Task: estimate the r2SCAN result for a (111) slab of Cu2BeSnS4 [I-42m] (remark: may be polar).
Answer: surface energy σ 0.54 J/m^2

Q: What does DD-r2SCANH give for RbSm2CuS4 [Cmcm] (remark: 4f levels left out)?
A: The smallest vertical gap relative to the band gap E_g, both from DD-r2SCANH is 0.13 eV.

Q: What does r2SCAN give for Cu6HfWTe4Se4 [F-43m]?
A: The G-modulus is 23 GPa and the Young's modulus E is 58 GPa.

Q: What does r2SCAN give for orthorhombic perovskite SrTcO3 [Pnma]?
A: The net spin moment is 0.00 μB/atom.

Task: estimate the the study of doping limits (r2SCAN, against HSE06's band edges) result for Cs2BaSrSi2Te6 [C2].
Answer: p-type pinning level E_pin − E_VBM 1.05 eV, n-type doping limit below the conduction band minimum 1.00 eV and doping limit (lesser of n-type and p-type) 1.00 eV

Task: estimate the r2SCAN result for a (221) slab of Li2C2 [Cmce].
Answer: surface energy σ 0.48 J/m^2

Q: What does r2SCAN give for Fe3Ir13 [Amm2]?
A: The elongation of the crystal's equilibrium form is 1, the equilibrium morphology flatness is 1, the Wulff-shape surface energy Σγ_hkl A_hkl/ΣA_hkl is 2.46 J/m^2 and the nanoparticle formation energy (size 5 nm) is 0.220 eV atom⁻¹.

Q: What does HSE06 give for Ba4Sc2Hf2O11 [I4/mmm]?
A: The calculated E_g is 3.51 eV.

Q: What does HSE06 give for LiCu7Mo3O16(ClO4) [P1]?
A: The calculated E_g is 3.12 eV.

Q: What does r2SCAN+rVV10 give for In2TeSe5 [R3m]?
A: The E_form is -0.42 eV atom⁻¹.

Task: estimate the r2SCAN+rVV10 result for CsRbSnTeS2 [C2/m].
Answer: E_form -1.01 eV atom⁻¹

Task: estimate the r2SCAN result for Ba2CeThO6 [P2_1/c].
Answer: bulk modulus B 118 GPa